Task: estimate the RPBE at r²SCAN's lattice result for substitutional N on the O site adjacent to substitutional Ga on the Zr site in m-ZrO<sub>2</sub> (defect charge +3, O site with CN = 3, C1 point symmetry).
Answer: minimum N-O bond distance at the defect site 1.309 angstrom